Computed values

Calculations on Ga6Te5Se (space group P-1) with r²SCAN+rVV10 yield a net spin moment of 0.00 μB per atom.
With RPBE, we obtain for the (110) surface plane of Ru8PdZn7Sb8 (space group Fm-3m) a DFT-RPBE adsorption energy E_ads of H of -0.64 eV.
With r²SCAN, we obtain for Ni2PtAl2Ge (space group P4/mmm) an E_f of -0.55 eV/atom.
With r²SCAN, we obtain for Ta2IrAl3 (space group Cmcm) an rms group velocity of electrons at the Fermi energy of 2.64 10⁵ m/s, an ωp,a of 1.92 eV, a ħω_p,b of 1.98 eV and a plasma frequency for light polarized along c of 2.34 eV.
With r²SCAN+rVV10, we obtain for SnIrTe (space group P2_1/c) a shear elastic modulus of 73 GPa and a Young's modulus of elasticity of 181 GPa.
With r²SCAN, we obtain for CoRuP2 (space group Pmn2_1) an atomic volume of 12.5 A^3/atom.
With r²SCAN, we obtain for TcSi2 (space group I4/mmm) a shear elastic modulus of 125 GPa and a Young's modulus of elasticity of 316 GPa.
Calculations on Tm2SnS4 (space group Fd-3m) with r²SCAN+rVV10 yield an E_f of -1.79 eV/atom.
With r²SCAN+rVV10, we obtain for a V_O^{0} center in Li3BiO4 (space group P4_2/mnm) (O-rich) a ΔEf of 1.60 eV.
Calculations on Zn12Sn5Si7N24 (space group C2) with r²SCAN yield an E_f of -0.57 eV/atom.
With r²SCAN+rVV10, we obtain for the (301) surface plane of Ti16N17 (space group P-1) an E_vac − EF of 2.98 eV.
With r²SCAN, we obtain for the (101) surface plane of LaYCu2O2Se2 (space group P4mm) a γ_surf of 0.82 J/m^2.
With r²SCAN+rVV10, we obtain for Cs3K(TeO3)2 (space group P321) a D_calc of 4.65 g/cm^3, a signed distance to the hull of all other phases (positive above) of 14 meV/atom and an E_coh per atom of 3.77 eV/atom.
With r²SCAN, we obtain for CsSc3Te5 (space group C2/m) an atomic volume of 33.7 A^3/atom.
Calculations on AlCrS3 (space group Cmc2_1) with r²SCAN+rVV10 yield an energy barrier for interlayer sliding of 3.58 meV Å⁻².
With r²SCAN+rVV10, we obtain for LiSnAsTe (space group I2_12_12_1) a D_calc of 4.67 g/cm^3, a signed distance to the hull of all other phases (positive above) of 126 meV/atom and an E_coh per atom of 3.08 eV/atom.